Q: What does PBE0-D3(BJ)/SMD//B3LYP-D4 give for the oxidation by H2O2 in water of the Ge–Si bond in SiGe under native oxide (modeled as a Ge(OSiH3)(SiH3)2-SiH3 cluster) (3 extra explicit H2O, [etchant] = 1 M, multistep oxidation pathway) (remark: this method missed its lab check)?
A: The Gibbs energy of the reactant complex relative to the separated reactants (25 °C) is 26.7 kJ/mol, the Gibbs energy of the first intermediate relative to the separated reactants (with the bond whole, 25 °C) is 69.8 kJ/mol, the Gibbs energy of the second intermediate relative to the separated reactants (with the bond broken and nothing in its place, 25 °C) is 65.8 kJ/mol, the Gibbs energy of the third transition state relative to the separated reactants (Ge-O forms, O-O breaks and 2 H transfers, 25 °C) is 98.1 kJ/mol and the Gibbs energy of the product complex relative to the separated reactants (25 °C) is -401.3 kJ/mol.

Q: What does ωB97M-V/C-PCM//B3LYP-D4 give for the aqueous cleavage of the Ge-H bond of GeH(GeH3)2-H (a cluster model of germanium) by HF with acetic acid (explicit solvation by 3 extra waters, 1 molar etchant in preassociated form, direct channel, not via an adduct) (remark: this method missed its lab check)?
A: The Gibbs energy of the reactant complex relative to the separated reactants (25 °C) is 38.4 kJ/mol, the Gibbs energy of the transition state relative to the separated reactants (Ge-F forms, Ge-H breaks and 5 H transfers, 25 °C) is 146.0 kJ/mol and the Gibbs energy of the product complex relative to the separated reactants (25 °C) is 11.0 kJ/mol.

Q: What does ωB97M-V/SMD//B3LYP-D4 give for the oxidation of the Si-Si bond in the silicon cluster model SiH2(OH)-SiF3 by H2O2 in aqueous solution (3 extra explicit H2O, [etchant] = 1 M, multistep oxidation pathway) (remark: this method missed its lab check)?
A: The Gibbs energy of the reactant complex relative to the separated reactants (25 °C) is 21.5 kJ/mol, the Gibbs energy of the first transition state relative to the separated reactants (Si-O forms and H transfer, 25 °C) is 25.3 kJ/mol, the Gibbs energy of the intermediate relative to the separated reactants (with the bond whole, 25 °C) is 23.6 kJ/mol, the Gibbs energy of the second transition state relative to the separated reactants (Si-O forms, Si-Si breaks, O-O breaks and H transfer, 25 °C) is 50.5 kJ/mol and the Gibbs energy of the product complex relative to the separated reactants (25 °C) is -558.6 kJ/mol.

Q: What does ωB97M-V/SMD//B3LYP-D4 give for aqueous Si-Ge scission with HF2⁻ as the etching species (SiH(GeH3)(OH)-GeH3 cluster for SiGe) (explicit solvation by 3 further H2O, 1 mol dm⁻³ etchant, by an associative mechanism) (remark: this method missed its lab check)?
A: The Gibbs energy of the reactant complex relative to the separated reactants (25 °C) is 19.0 kJ/mol, the Gibbs energy of the first transition state relative to the separated reactants (Si-F forms, 25 °C) is 46.6 kJ/mol, the Gibbs energy of the first intermediate relative to the separated reactants (adduct, 25 °C) is 34.3 kJ/mol, the Gibbs energy of the second transition state relative to the separated reactants (Si-Ge breaks, 25 °C) is 45.3 kJ/mol, the Gibbs energy of the second intermediate relative to the separated reactants (with the bond broken and a new group on the center, 25 °C) is 39.9 kJ/mol and the Gibbs energy of the third transition state relative to the separated reactants (Si-F forms, 25 °C) is 47.0 kJ/mol.